Calculated properties

| formula | system | method | remark | −E$_{form}$ per atom of the adsorbed cluster, relative to isolated adatoms (positive = stable) [eV] | E_(N−1) + E$_1$ − E$_N$ (adsorbed clusters and isolated adatom) [eV] | formation energy per atom with respect to bulk metal [eV] | binding energy per atom relative to free atoms (positive = bound) [eV] | fragmentation energy, N → 2 + 2 atoms, both fragments adsorbed [eV] |
|---|---|---|---|---|---|---|---|---|
| Zn_4/Ge(100)-p(2×2), clean, asymmetric dimers | most stable structure located, not reacted with the substrate | rev-vdW-DF2 | the same calculation in r2SCAN+rVV10 missed its lab check; may include a change of the surface itself | 0.09 | 0.04 | 0.15 | 0.95 | 0.27 |